Calculated properties

DFT-r2SCAN predicts that a tungsten-for-hafnium substitution (W_Hf) in baddeleyite-type HfO2 (net magnetization 1 μB (q = +1), 2 μB (q = 0)) (remark: such values missed their lab check) has a lattice relaxation energy in charge state +1, starting from the relaxed structure of charge state 0 of 0.89 eV, a S (q = +1, from the q = 0 geometry) of 18, an effective phonon frequency ħΩ for charge state +1 in the +1/0 configuration coordinate diagram of 43 meV, a lattice relaxation energy in charge state 0, starting from the relaxed structure of charge state +1 of 0.91 eV, a S (q = 0, from the q = +1 geometry) of 18 and an effective phonon frequency ħΩ for charge state 0 in the +1/0 configuration coordinate diagram of 42 meV.